crystal, theory, remark, log10 of the doping limit per cm³
"CdTe with 50% ZnTe, doped with 10^17.25 cm⁻³ Li, grown at 1000 °C with anion share 1", our DFT code (r2SCAN), "in holes, at the solubility limit", 20.50
"WS2 doped to 10^20.7 cm⁻³ with tantalum, grown at 1100 °C in 10^−4 bar of hydrogen with the anion chemical potential a fraction 1 of the way from the anion-poor to the anion-rich limit, and subsequently annealed at 600 °C", VASP (PBEsol with hybrid band edges), "hydrogen from H2 or its compound with the anion, whichever gives it the lower chemical potential; in holes, at the solubility limit", 19.57
"BP with Be impurities at 10^19.7 cm⁻³, grown at 725 °C under conditions corresponding to 0.6 on a scale from anion-poor (0) to anion-rich (1)", our DFT code (r2SCAN), "in holes, at the solubility limit", 17.60
"GaAs–GaP alloy (40% GaP) doped with Be to 10^17.9 cm⁻³ and grown at 1000 °C, anion share 0.5 and a hydrogen partial pressure of 10^0 bar", VASP (PBEsol with hybrid band edges), "in holes, at the solubility limit", 19.87
"CuScO2, doped with 10^20.3 cm⁻³ Mg, grown at 650 °C with anion share 0 and copper share 1", VASP (PBEsol with hybrid band edges), "in holes, at the solubility limit", 18.05
"GaAs with Be impurities at 10^19.7 cm⁻³, grown at 800 °C under conditions corresponding to 0.5 on a scale from anion-poor (0) to anion-rich (1)", VASP (PBEsol with hybrid band edges), "in holes, at the solubility limit", 19.95
"SnSe with Na impurities at 10^18.8 cm⁻³, grown at 340 °C under conditions corresponding to 1 on a scale from anion-poor (0) to anion-rich (1)", VASP (PBEsol with hybrid band edges), "in holes, at the solubility limit", 19.58
gallium-doped Si–47% Ge alloy grown at 900 °C with a dopant concentration of 10^20.18 cm⁻³, "HSE (25% exact exchange in Si, 33% in Ge) defect energies in mass action", "in holes, at the solubility limit", 20.24